Relaxed structures from a DFT study of Cu on Ga's site at the As core of the perfect 60° dislocation in GaAs (F-43m)

They can include metastable forms and reference structures, such as a clean host or a free molecule. Learned potentials proposed many of the starting structures, and made any amorphous part.

The defect in the dipole's cell (As288CuGa287, charge -1, net moment 1 μB), relaxed in r2SCAN:
576
Lattice="18.9511 -19.7375 -0.8986 22.6495 19.7375 0.508 0 0 16.0337" pbc="T T T"
As 24.827 -0.432 -0.229
As 23.021 -3.71 0.013
Ga 18.339 -2.879 -0.003
Ga 25.326 -2.871 0.016
Ga 23.189 -6.175 0.144
As 16.104 -3.754 0.083
As 20.644 -16.865 0.215
Ga 23.044 -16.054 0.157
As 23.213 -13.575 0.238
Ga 25.588 -12.776 0.226
As 25.615 -10.274 0.241
Ga 20.942 -9.459 0.223
As 20.882 -6.996 0.164
As 27.964 -6.919 0.209
Ga 16.275 -6.193 0.221
As 30.34 -3.433 0.19
Ga 16.129 -16.038 0.268
As 16.285 -13.584 0.327
Ga 18.594 -12.748 0.265
As 18.634 -10.29 0.267
Ga 27.959 -9.443 0.27
Ga 30.303 -5.993 0.273
Ga 14.079 -9.481 0.384
As 14.019 -7.059 0.386
Ga 11.65 -3.015 0.406
As 11.137 -0.646 0.377
As 11.792 -10.287 0.51
Ga 32.877 -2.738 0.494
Ga 9.478 -6.363 0.615
As 7.166 -7.044 0.722
As 9.475 -3.98 0.736
As 40.427 -0.439 0.664
As 33.502 -0.317 0.738
Ga 35.915 0.445 0.694
As 36.464 2.868 0.838
Ga 5.177 -2.833 0.867
Ga 1.201 0.444 1.043
Ga 8.134 0.408 1.033
Ga 32.143 3.972 1.008
Ga 34.452 7.045 0.96
As 5.715 -0.418 1.054
As 8.801 2.823 1.074
As 29.906 3.114 1.145
As 32.137 6.361 1.06
As 11.316 5.992 1.247
Ga 27.565 7.079 1.24
Ga 29.818 10.286 1.162
Ga 11.304 3.423 1.27
Ga 13.638 6.913 1.327
As 13.659 9.441 1.276
As 27.526 9.499 1.256
Ga 15.999 10.269 1.349
Ga 25.336 13.597 1.338
Ga 25.448 3.745 1.412
As 18.406 6.152 1.407
As 25.317 6.191 1.352
Ga 20.71 6.983 1.403
As 20.671 9.445 1.376
Ga 22.975 10.285 1.35
As 23.032 12.741 1.379
As 16.065 12.759 1.354
Ga 18.424 13.557 1.396
As 25.511 16.047 1.416
As 14.446 -0.542 1.542
As 16.252 2.834 1.459
As 23.214 2.862 1.503
Ga 18.552 3.685 1.49
As 18.623 16.021 1.458
Ga 20.998 16.865 1.465
As 21.368 -0.441 1.749
Ga 16.673 0.387 1.667
Ga 23.623 0.422 1.732
As 28.277 -0.355 1.773
As 19.524 -3.718 2.024
Ga 21.799 -2.882 1.987
As 26.608 -3.656 2.065
Ga 14.936 -2.923 2.069
Ga 28.952 -2.771 2.122
Ga 30.271 0.907 2.069
Ga 19.541 -16.028 2.22
Ga 22.061 -12.748 2.231
As 22.104 -10.276 2.231
Ga 24.434 -9.456 2.23
As 17.429 -7.016 2.226
As 24.395 -6.976 2.167
Ga 19.708 -6.174 2.159
Ga 26.722 -6.138 2.189
As 17.201 -16.885 2.262
As 19.722 -13.569 2.264
Ga 15.192 -12.731 2.345
As 29.122 -10.322 2.296
Ga 17.495 -9.463 2.275
As 31.479 -6.888 2.308
As 15.209 -10.297 2.373
Ga 12.878 -6.263 2.408
As 12.755 -3.852 2.391
Ga 10.645 -9.516 2.536
Ga 33.854 -6.123 2.454
As 34.016 -3.636 2.505
As 10.618 -7.118 2.592
Ga 36.453 -2.862 2.569
Ga 6.079 -6.194 2.748
As 36.97 -0.432 2.688
Ga 39.355 0.42 2.677
As 6.168 -3.761 2.847
Ga 8.469 -3.068 2.774
Ga 32.573 0.733 2.787
Ga 35.468 3.79 2.863
As 35.547 6.212 2.943
As 2.281 -0.412 3.04
As 33.175 3.088 2.981
As 9.066 -0.698 3.07
Ga 4.667 0.451 3.063
As 5.218 2.873 3.092
Ga 7.688 3.612 3.111
Ga 31.001 7.12 3.087
As 30.97 9.521 3.144
Ga 28.764 3.908 3.166
As 7.764 6.112 3.168
As 28.722 6.315 3.227
Ga 10.142 6.878 3.228
As 12.676 2.708 3.304
As 24.117 9.46 3.347
Ga 12.488 10.314 3.258
Ga 26.398 10.312 3.277
As 26.431 12.748 3.325
Ga 13.157 0.248 3.431
As 26.601 2.917 3.422
Ga 14.99 3.633 3.424
As 14.881 6.121 3.354
As 21.885 6.162 3.411
Ga 17.204 6.964 3.398
Ga 24.163 7.011 3.36
As 17.181 9.444 3.361
Ga 19.509 10.264 3.38
As 19.575 12.73 3.397
Ga 21.904 13.567 3.393
Ga 24.441 16.896 3.436
As 19.769 2.858 3.519
Ga 22.041 3.705 3.492
As 22.103 16.024 3.458
As 17.904 -0.447 3.718
Ga 20.162 0.411 3.712
Ga 27.045 0.5 3.724
As 24.826 -0.432 3.78
As 23.02 -3.709 4.023
Ga 18.341 -2.88 4.006
Ga 25.325 -2.87 4.025
As 16.105 -3.755 4.091
As 20.655 -16.86 4.216
Ga 23.044 -16.031 4.204
As 23.201 -13.562 4.247
As 25.614 -10.278 4.247
Ga 20.94 -9.46 4.232
As 20.882 -6.996 4.173
As 27.963 -6.923 4.218
Ga 16.276 -6.194 4.229
Ga 23.188 -6.174 4.154
As 30.339 -3.435 4.198
Ga 16.128 -16.038 4.278
As 16.285 -13.583 4.336
Ga 25.569 -12.773 4.265
Ga 18.594 -12.746 4.273
As 18.633 -10.289 4.276
Ga 27.96 -9.447 4.281
Ga 30.303 -5.995 4.282
Ga 14.079 -9.481 4.392
As 14.02 -7.059 4.394
Ga 11.652 -3.014 4.415
As 11.146 -0.641 4.386
As 11.792 -10.287 4.516
Ga 32.877 -2.739 4.503
Ga 9.476 -6.357 4.62
As 7.165 -7.043 4.729
As 9.473 -3.973 4.741
As 40.433 -0.437 4.671
As 33.502 -0.317 4.748
Ga 35.915 0.445 4.704
As 36.463 2.868 4.848
Ga 5.179 -2.847 4.879
Ga 32.141 3.973 5.016
Ga 34.452 7.045 4.968
As 5.719 -0.435 5.073
Ga 8.15 0.341 5.064
Ga 1.21 0.443 5.051
As 8.834 2.75 5.149
As 32.137 6.361 5.068
As 29.905 3.113 5.153
Ga 27.565 7.08 5.248
Ga 29.818 10.287 5.17
Ga 11.367 3.443 5.273
As 11.32 5.998 5.261
Ga 13.652 6.916 5.336
As 13.66 9.442 5.285
As 27.526 9.5 5.265
Ga 25.336 13.595 5.347
Ga 25.448 3.746 5.42
As 18.409 6.153 5.416
As 25.317 6.191 5.361
Ga 20.712 6.984 5.412
As 20.672 9.445 5.384
Ga 16.002 10.269 5.357
Ga 22.976 10.284 5.359
As 23.032 12.74 5.387
As 16.066 12.76 5.362
Ga 18.426 13.557 5.405
As 25.51 16.044 5.425
As 16.261 2.835 5.471
As 23.214 2.862 5.511
Ga 18.559 3.686 5.5
As 18.625 16.021 5.466
Ga 21.002 16.865 5.473
As 14.456 -0.544 5.553
Ga 16.683 0.387 5.676
Ga 23.622 0.422 5.74
As 21.368 -0.441 5.759
As 28.276 -0.356 5.781
As 19.525 -3.72 6.033
Ga 21.8 -2.883 5.997
As 26.608 -3.658 6.073
Ga 14.939 -2.927 6.078
Ga 28.952 -2.772 6.131
Ga 30.27 0.906 6.076
Ga 19.55 -16.027 6.23
As 22.103 -10.274 6.242
Ga 24.435 -9.461 6.242
As 17.429 -7.016 6.235
As 24.396 -6.981 6.175
Ga 19.708 -6.175 6.169
Ga 26.722 -6.141 6.198
As 17.208 -16.884 6.267
As 19.721 -13.567 6.273
Ga 22.056 -12.743 6.254
As 29.123 -10.324 6.307
Ga 17.495 -9.462 6.285
As 31.479 -6.889 6.317
Ga 15.192 -12.73 6.354
As 15.208 -10.296 6.382
Ga 12.879 -6.264 6.415
As 12.755 -3.853 6.399
Ga 10.644 -9.516 6.541
Ga 33.855 -6.123 6.462
As 34.017 -3.637 6.514
As 10.618 -7.117 6.597
Ga 36.455 -2.862 6.577
As 36.974 -0.432 6.695
Ga 39.36 0.42 6.684
Ga 6.078 -6.202 6.76
Ga 8.465 -3.091 6.793
Ga 32.572 0.733 6.796
As 6.162 -3.773 6.86
Ga 35.465 3.791 6.871
As 33.173 3.088 6.989
As 35.547 6.213 6.951
As 9.051 -0.727 7.095
As 2.28 -0.413 7.052
Ga 4.665 0.439 7.081
As 5.214 2.865 7.116
Ga 7.668 3.615 7.15
Ga 31.001 7.12 7.095
Ga 28.763 3.908 7.174
As 7.767 6.108 7.183
As 28.722 6.315 7.235
Ga 10.147 6.878 7.249
As 30.969 9.521 7.152
As 12.678 2.705 7.319
Ga 12.489 10.313 7.269
Ga 26.397 10.31 7.286
As 26.429 12.744 7.335
Ga 13.158 0.24 7.434
As 26.6 2.916 7.43
Ga 14.995 3.634 7.432
As 14.882 6.121 7.365
As 21.886 6.161 7.421
Ga 17.207 6.965 7.407
Ga 24.163 7.01 7.369
As 17.182 9.444 7.371
As 24.116 9.458 7.355
Ga 19.509 10.264 7.389
As 19.575 12.73 7.406
Ga 21.904 13.567 7.402
Ga 24.441 16.894 7.446
As 19.772 2.858 7.529
Ga 22.044 3.705 7.501
As 22.103 16.024 7.467
As 17.906 -0.447 7.728
Ga 20.164 0.411 7.722
Ga 27.045 0.499 7.732
As 24.826 -0.433 7.788
As 23.021 -3.712 8.032
Ga 18.342 -2.881 8.014
Ga 25.325 -2.871 8.033
As 16.106 -3.756 8.1
As 20.655 -16.861 8.229
Ga 23.045 -16.036 8.238
Ga 20.941 -9.461 8.246
As 20.883 -6.998 8.183
As 27.963 -6.925 8.227
Ga 16.276 -6.195 8.238
Ga 23.19 -6.178 8.164
As 30.339 -3.436 8.206
Ga 16.128 -16.037 8.283
As 16.285 -13.583 8.344
As 23.202 -13.566 8.262
Ga 25.571 -12.782 8.293
Ga 18.594 -12.745 8.286
As 18.634 -10.288 8.285
As 25.616 -10.285 8.258
Ga 27.961 -9.449 8.296
Ga 30.302 -5.996 8.291
Ga 14.078 -9.481 8.401
As 14.019 -7.059 8.402
Ga 11.65 -3.021 8.426
As 11.144 -0.648 8.386
As 11.79 -10.284 8.524
Ga 32.878 -2.739 8.511
Ga 9.48 -6.369 8.631
As 7.166 -7.048 8.74
As 40.434 -0.437 8.679
Ga 35.917 0.445 8.709
As 9.476 -3.99 8.753
As 33.504 -0.317 8.755
Ga 5.177 -2.85 8.892
As 36.464 2.868 8.853
Ga 32.141 3.973 9.025
Ga 34.45 7.047 8.976
As 5.717 -0.438 9.09
Ga 8.15 0.332 9.084
Ga 1.211 0.442 9.066
As 32.136 6.362 9.076
As 8.833 2.741 9.156
As 29.904 3.113 9.161
Ga 29.818 10.284 9.179
Ga 11.365 3.438 9.288
As 11.318 5.995 9.277
Ga 13.65 6.915 9.348
Ga 27.565 7.078 9.257
As 13.659 9.441 9.295
As 27.526 9.498 9.273
Ga 25.448 3.745 9.429
As 18.407 6.152 9.426
As 25.317 6.19 9.369
Ga 20.711 6.983 9.42
As 20.672 9.445 9.393
Ga 16.001 10.269 9.367
Ga 22.975 10.284 9.367
As 23.031 12.74 9.396
As 16.066 12.759 9.371
Ga 18.426 13.557 9.413
Ga 25.335 13.593 9.356
As 25.509 16.043 9.436
As 16.261 2.834 9.48
As 23.214 2.861 9.521
Ga 18.559 3.686 9.508
As 18.625 16.021 9.475
Ga 21.001 16.865 9.482
As 14.453 -0.545 9.561
Ga 16.68 0.387 9.683
Ga 23.623 0.422 9.749
As 21.368 -0.441 9.768
As 28.277 -0.356 9.788
As 19.525 -3.719 10.041
Ga 21.8 -2.883 10.004
As 26.608 -3.658 10.081
Ga 14.938 -2.928 10.086
Ga 28.952 -2.771 10.139
Ga 30.271 0.906 10.083
Ga 19.542 -16.028 10.24
As 17.428 -7.016 10.244
As 24.397 -6.986 10.185
Ga 19.707 -6.174 10.178
Ga 26.722 -6.141 10.207
As 17.202 -16.885 10.273
As 19.723 -13.569 10.283
Ga 22.063 -12.752 10.276
As 22.106 -10.28 10.253
As 29.122 -10.327 10.318
Ga 17.495 -9.463 10.295
Ga 24.439 -9.47 10.258
As 31.478 -6.89 10.326
Ga 15.191 -12.731 10.362
As 15.208 -10.296 10.39
Ga 12.877 -6.265 10.424
As 12.755 -3.854 10.41
Ga 33.854 -6.124 10.471
As 34.016 -3.637 10.522
Ga 10.645 -9.518 10.554
As 10.619 -7.121 10.611
Ga 36.453 -2.863 10.585
As 36.972 -0.432 10.701
Ga 39.356 0.42 10.692
Ga 6.077 -6.203 10.769
Ga 8.465 -3.099 10.801
Ga 32.573 0.732 10.803
As 6.161 -3.774 10.871
Ga 35.467 3.791 10.878
As 33.175 3.088 10.997
As 35.546 6.213 10.958
As 9.043 -0.74 11.108
As 2.281 -0.415 11.064
Ga 4.668 0.442 11.101
As 5.221 2.864 11.142
Ga 31.001 7.119 11.105
Ga 7.699 3.582 11.194
Ga 28.763 3.907 11.183
As 7.768 6.09 11.203
As 28.722 6.314 11.243
As 30.969 9.52 11.161
As 12.677 2.706 11.331
Ga 10.141 6.872 11.272
Ga 12.486 10.312 11.28
Ga 26.396 10.309 11.294
As 26.429 12.743 11.343
Ga 13.15 0.244 11.438
As 26.6 2.916 11.439
Ga 14.988 3.632 11.438
As 14.878 6.12 11.377
As 21.885 6.161 11.429
Ga 17.202 6.964 11.416
Ga 24.162 7.009 11.378
As 17.181 9.443 11.38
As 24.115 9.458 11.364
Ga 19.508 10.264 11.397
As 19.574 12.73 11.415
Ga 21.903 13.567 11.411
As 19.769 2.858 11.539
Ga 22.041 3.704 11.51
As 22.102 16.023 11.476
Ga 24.439 16.895 11.457
As 17.902 -0.446 11.737
Ga 20.161 0.411 11.73
Ga 27.047 0.499 11.741
As 24.827 -0.433 11.797
As 23.021 -3.71 12.039
Ga 18.34 -2.88 12.022
Ga 25.326 -2.871 12.041
As 16.104 -3.754 12.11
As 20.643 -16.866 12.232
As 20.882 -6.996 12.19
As 27.962 -6.924 12.234
Ga 16.275 -6.194 12.247
Ga 23.189 -6.176 12.17
As 30.339 -3.435 12.214
Ga 23.041 -16.063 12.278
Ga 16.129 -16.038 12.293
As 23.213 -13.584 12.275
Ga 25.595 -12.816 12.341
Ga 18.594 -12.747 12.295
As 18.634 -10.289 12.293
As 25.62 -10.3 12.271
Ga 20.942 -9.46 12.253
Ga 27.958 -9.449 12.307
Ga 30.302 -5.995 12.299
As 16.285 -13.583 12.352
Ga 14.078 -9.481 12.409
As 14.019 -7.06 12.411
Ga 11.648 -3.018 12.433
As 11.139 -0.648 12.393
As 11.792 -10.287 12.535
Ga 32.878 -2.738 12.519
Ga 9.479 -6.366 12.644
As 7.166 -7.047 12.748
As 40.425 -0.439 12.687
Ga 35.917 0.446 12.718
As 9.473 -3.985 12.768
As 33.505 -0.317 12.762
Ga 5.177 -2.835 12.899
As 36.464 2.869 12.862
Ga 32.142 3.972 13.033
Ga 34.452 7.045 12.985
As 5.727 -0.429 13.109
Ga 1.199 0.442 13.073
Ga 8.163 0.388 13.072
As 32.137 6.361 13.085
As 29.906 3.114 13.17
Ga 29.818 10.284 13.188
As 8.788 2.779 13.252
Ga 11.281 3.4 13.27
As 11.306 5.979 13.291
Ga 27.565 7.078 13.265
As 13.657 9.437 13.304
As 27.526 9.498 13.282
Ga 25.448 3.745 13.437
As 18.406 6.152 13.434
As 25.317 6.19 13.378
Ga 13.629 6.907 13.355
Ga 20.71 6.983 13.429
As 20.671 9.445 13.401
Ga 15.997 10.267 13.375
Ga 22.975 10.284 13.376
As 23.031 12.74 13.405
As 16.064 12.758 13.38
Ga 18.424 13.556 13.422
Ga 25.335 13.595 13.364
As 25.51 16.045 13.445
As 16.252 2.835 13.49
As 23.214 2.861 13.529
Ga 18.551 3.685 13.518
As 18.622 16.02 13.483
Ga 20.998 16.864 13.49
As 14.444 -0.54 13.572
Ga 16.672 0.388 13.691
As 21.367 -0.441 13.776
As 28.278 -0.356 13.797
Ga 23.622 0.422 13.757
As 19.524 -3.718 14.049
Ga 21.799 -2.882 14.012
As 26.608 -3.657 14.089
Ga 14.935 -2.923 14.094
Ga 28.952 -2.771 14.147
Ga 30.272 0.907 14.093
Ga 19.544 -16.032 14.249
As 24.396 -6.981 14.189
Ga 19.707 -6.174 14.185
Ga 26.722 -6.139 14.214
As 17.202 -16.885 14.284
As 19.724 -13.571 14.29
Ga 22.064 -12.75 14.273
As 22.106 -10.277 14.258
As 29.125 -10.323 14.324
Ga 17.495 -9.463 14.302
Ga 24.439 -9.462 14.257
As 17.428 -7.015 14.252
As 31.48 -6.886 14.334
Ga 15.192 -12.731 14.37
As 15.208 -10.297 14.399
Ga 12.878 -6.264 14.433
As 12.755 -3.853 14.417
Ga 33.855 -6.122 14.479
As 34.017 -3.635 14.53
Ga 10.646 -9.519 14.562
As 10.62 -7.121 14.62
Ga 36.453 -2.861 14.594
As 36.971 -0.432 14.712
Ga 39.356 0.42 14.702
Ga 6.078 -6.198 14.776
Ga 8.463 -3.075 14.81
Ga 32.575 0.733 14.811
As 6.163 -3.768 14.876
Ga 35.468 3.79 14.887
As 33.176 3.088 15.006
As 35.547 6.212 14.968
As 9.049 -0.709 15.11
As 2.269 -0.42 15.068
Ga 4.633 0.489 15.088
As 5.28 2.859 15.136
Ga 31.001 7.119 15.113
Cu 7.614 3.611 15.162
Ga 28.764 3.907 15.192
As 7.781 6.009 15.232
As 30.97 9.52 15.17
As 12.648 2.713 15.33
As 28.722 6.314 15.252
Ga 10.098 6.872 15.267
Ga 12.485 10.316 15.285
Ga 26.397 10.311 15.302
Ga 13.138 0.257 15.448
As 26.601 2.916 15.448
Ga 14.965 3.629 15.446
As 14.874 6.118 15.381
As 21.885 6.161 15.437
Ga 17.198 6.962 15.423
Ga 24.163 7.01 15.386
As 17.179 9.441 15.387
As 24.116 9.459 15.372
Ga 19.506 10.263 15.405
As 19.572 12.728 15.423
As 26.43 12.746 15.351
Ga 21.901 13.565 15.418
As 19.768 2.858 15.546
Ga 22.04 3.705 15.518
As 22.098 16.021 15.484
Ga 24.433 16.894 15.462
As 17.901 -0.446 15.744
Ga 20.159 0.411 15.738
Ga 27.047 0.499 15.749
